DFT results

a-In–Ga–Zn–O with cation ratio In:Ga:Zn = 2:2:1, O atom (bonded to 2 In and 1 Ga at 1.94 to 2.11 Å), non-defective cell, melt-quench realization 8 by HSE06 on r²SCAN geometries (remark: such values missed their lab check; a learned potential made the glass) → ¹⁷O QCC (C_Q) 3.32 MHz
wz-GaN:Zn,Si with 16.7% Zn and 16.7% Si as percentages of all cation sites, zero stress, one Ga₃₂Zn₈Si₈N₄₈ special quasirandom structure (SQS), single-domain by DFT-LDA (remark: the same calculation in r2SCAN+rVV10 missed its lab check) → piezoelectric coefficient d33 2.7 pm/V, piezoelectric coefficient d31 -1.5 pm/V, piezoelectric coefficient d15 -3.3 pm/V, piezoelectric strain coefficient d33,f of a laterally clamped film, along c 1.96 pm/V
thermal atomic layer deposition of Mo on Mo(110) from Mo(C₆H₆)(CO)₃ and (CH₃)₃CNH₂, with Mo(C₆H₆)(CO)₃ dosed first, doses: 10 Pa for 2 s then 100 Pa for 10 s, with 5 s purges by a mean-field microkinetic model on optB88-vdW//rev-vdW-DF2 (worse than guessing on published processes) (remark: this model missed its lab check; the model has no sink for the precursor's carbon, so any that stays limits growth; no growth of Mo, with solid C favoured; that may be false, as this functional puts deposition too far uphill; the lack of growth may be false, as a ligand can't leave in the model) → net Mo GPC at 100 °C 0.00 atoms/nm²
clean (111) facet of Cu, reaction HfCp(NMe2)3 → C11H22HfN3* + H* (by C-H scission; HfCp(NMe2)3 = (cyclopentadienyl)tris(dimethylamido)hafnium) at a full inhibitor layer of butylamine (bound by BuNH2 → C4H10N* + ½ H2; 6.1 per nm²), less one molecule per cell,, A = 1.48 nm², P = 10 Pa by transition-state theory on optB88-vdW//r²SCAN+rVV10 (remark: not checked against measurements; a higher saddle may lie on the way; a surface atom is drawn up, over an unknown barrier; an unconfirmed saddle; with estimated vibrations) → Arrhenius activation energy for reaction from the adsorbed state (250 °C) 2.04 eV, decadic logarithm of the rate coefficient in s⁻¹ for reaction out of the adsorbed state at 250 °C -6.9, log10 of the reaction probability at 250 °C -19.7
CNH* → NH* + C* on Si-terminated Mo₃Si(110) by r²SCAN+rVV10//rev-vdW-DF2 (remark: the same calculation in rev-vdW-DF2 missed its lab check) → energy barrier for the surface reaction from the adsorbed initial state 1.17 eV
HCOOH adsorbed on the Ru(10-11) surface by optB88-vdW//rev-vdW-DF2 (remark: the same calculation in rev-vdW-DF2 missed its lab check on binding energies) → ΔG_ads (harmonic approximation, 200 °C, 10 Pa) 0.27 eV, ΔG_ads (harmonic approximation, 300 °C, 10 Pa) 0.55 eV, ΔG_ads (harmonic approximation, 400 °C, 10 Pa) 0.82 eV
an O vacancy near the interface of amorphous HfO2 on amorphous Al2O3, 0.1 Å into the amorphous Al2O3 from interface 1, total charge 0, reaction: the O vacancy + H2 → 2 H on its cations by RPBE (remark: one path at one site in one model; not checked against measurements) → energy of the final state relative to the initial state -0.86 eV
gaseous SnHF2, name: difluorohydridotin by ωB97X-D3(BJ) → ω_harm (mode 1 of 6, numbered by increasing wavenumber) 177 cm-1, ω_harm (mode 2 of 6, numbered by increasing wavenumber) 488 cm-1, ω_harm (mode 3 of 6, numbered by increasing wavenumber) 509 cm-1, ω_harm (mode 4 of 6, numbered by increasing wavenumber) 618 cm-1, ω_harm (mode 5 of 6, numbered by increasing wavenumber) 623 cm-1, ω_harm (mode 6 of 6, numbered by increasing wavenumber) 1773 cm-1
amorphous SiO2 with 4.1 OH per nm², tetrakis(dimethylamido)hafnium adsorbed on a full inhibitor layer of pivalic acid (bound by tBuCOOH + OH* → C5H9O2* + H2O; 2.8 per nm²), 1.45 nm² cell by optB88-vdW//r²SCAN+rVV10 (remark: not checked against measurements; one patch of a glass that a learned potential made; the slab has a lower form) → E_ads of the molecule (negative = bound) -1.14 eV
clean (110) surface of AlAs, reaction Al(CH3)3(g) → Al(CH3)2* + CH3* (dissociative adsorption; Al(CH3)2 goes to the As atom and CH3 to the Al atom) at two bonded surface atoms (bare Al and bare As), lateral cell area of 1.36 nm² by RPBE//r²SCAN+rVV10 (remark: r2SCAN+rVV10 missed its lab check on barriers) → activation energy from the adsorbed state -0.05 eV, energy of the transition state above the separated reactants -0.35 eV, reverse reaction barrier 0.00 eV, overall energy barrier (largest rise from any state to a later one) 0.00 eV
an isolated pair of neutral Cr and Ta atoms, lowest electronic state found, head-on collision, by centre-of-mass energy by scalar-relativistic MP2 (remark: not checked against measurements; lacks spin-orbit coupling, which matters here; less sure, as one determinant describes the pair poorly; far from CCSD(T), as second order isn't enough) → distance of closest approach r0 at E = 1 eV 1.414 Å, distance of closest approach r0 at E = 3 eV 1.391 Å, distance of closest approach r0 at E = 10 eV 1.328 Å
gaseous In(OMe)2, name: dimethoxoindium by r²SCAN-D4//ωB97X-D3(BJ) (remark: not checked against measurements) → VIE 8.08 eV, IP_ad 7.52 eV, EA_v 1.83 eV, EA_ad 2.41 eV, vertical detachment energy (VDE) of the anion 2.70 eV